Calculations on InAl3C3 (P-6m2) (-1% uniaxial strain along [0001]) with LDA yield a volume of 13 Å³/atom.